DFT results

We ran r2SCAN+D3(BJ) on a tetragonal Li1 O2 Rb1 Zn1(100) slab (I-4m2) (7.0 Å film) and found that its conduction band minimum below the vacuum level is 2.16 eV.